| formula | functional | remark | result |
|---|---|---|---|
| film of Ru(0001) on BN(110) (zinc blende type) | r2SCAN+rVV10 | - | interfacial separation 1.98 angstrom |
| tetragonal Mo$_{5}$Si$_{3}$(110)/columbite MgNb$_{2}$O$_{6}$(010) | r2SCAN+rVV10 | - | minimum interfacial distance 1.74 angstrom; interface dipole Δ 0.15 eV |
| Cd(0001) on W2C(101) (ζ-Fe2N structure) | r2SCAN+rVV10 | - | work of separation 2.19 J/m2; metal–substrate work of adhesion W$_{a}$ (not exceeding 2σ_metal) 0.92 J/m2; contact angle (CA) 0 deg; interfacial separation 2.02 angstrom |
| NiAl(110) on Mo-ended Mo3Si(001) (A15 structure) | r2SCAN+rVV10 | - | work of separation 3.37 J/m2; metal–substrate work of adhesion W$_{a}$ (not exceeding 2σ_metal) 3.37 J/m2; contact angle (CA) 47 deg; interfacial separation 1.54 angstrom |
| 1L-WSe$_{2}$–Hf$_{0.6}$Sc$_{0.4}$O$_{1.8}$ interface | r2SCAN with hybrid band edges | a learned potential made the glass; this method failed its lab check | conduction-edge offset (barrier for electrons) 1.854 eV; valence-edge offset (barrier for holes) 2.458 eV |
| film of Tl(0001) on ZrO$_{2}$(001) (baddeleyite type) | r2SCAN+rVV10 | this method failed a lab check: a work of adhesion's change between two substrates | work of separation 0.49 J/m2; metal–substrate work of adhesion W$_{a}$ (not exceeding 2σ_metal) 0.49 J/m2; contact angle (CA) 88 deg |
| tetragonal TiAl(101)/perovskite GdScO$_{3}$(110) | r2SCAN+rVV10 | this method failed a lab check: work of separation | work of separation 2.02 J/m2 |
| a-SiO$_{2}$/largely crystalline HfO$_{2}$ stack with a dipole layer of LuO_x | r²SCAN | a learned potential made the glass | ΔV$_{th}$ -0.252 V; change in thickness on adding the layer 2.473 angstrom; energy relative to the crystalline oxide, normalised per cation 0.138 eV |
| cubic HfW$_{2}$(100)/hexagonal Zr$_{5}$Ge$_{3}$(10$\bar{1}$0) | r2SCAN+rVV10 | - | work of separation 4.64 J/m2; minimum interfacial distance 2.61 angstrom; work function difference (HfW$_{2}$ minus Zr$_{5}$Ge$_{3}$) 0.62 eV |
| cubic RuSi(100) covered by orthorhombic V$_{2}$B$_{3}$(010) | r2SCAN+rVV10 with HSE06 band edges | this method failed a lab check: a barrier's change between two metals on one substrate | Schottky barrier to the conduction band 0.42 eV; Schottky barrier to the valence band 0.27 eV |
| monolayer α-In2Se3 (tetrahedral In down) on Pt3Sn(111) | r2SCAN+rVV10 with HSE06 band edges | this method failed a lab check: a barrier's change between two contacts, against spectra | Schottky barrier to the conduction band 0.76 eV; Schottky barrier to the valence band 0.778 eV |
| 4H-SiC–Mg$_{2}$Sc$_{2}$O$_{5}$ interface | dielectric-dependent PBE0 | a learned potential made the glass | calculated dielectric film band gap (E$_{g}$) 5.771 eV |
| I4/mmm MoSi2(001) on I4/mmm Ca4P2O(001) | r2SCAN+rVV10 | this method failed a lab check: work of separation | work of separation 1.23 J/m2 |
| KTa0.75Sb0.25O3/LaAl0.5Sc0.5O3 on KTa0.75Sb0.25O3(001) | a dielectric-dependent hybrid with spin–orbit coupling | this method failed a lab check: barrier for electrons | conduction band offset of LaAl$_{0.5}$Sc$_{0.5}$O$_{3}$ with respect to KTa$_{0.75}$Sb$_{0.25}$O$_{3}$ 2.460 eV |
| SiGe(100)–Be$_{4}$B interface | r²SCAN | - | interface energy 1.80 J/m2 |
| Si(100)–Ta$_{5}$Si$_{3}$ interface, with Ge segregated at the interface | r2SCAN with HSE06 band edges | this method failed its lab check | Schottky barrier to the conduction band 0.50 eV; Schottky barrier to the valence band 0.62 eV |